1. rhombohedral lead(II) carbonate in #160: HSE06 computed lowest direct bandgap 4.95 eV, computed band gap with SOC 4.55 eV; vs experiment: PbCO3 (Pnma): band gap 4.4 eV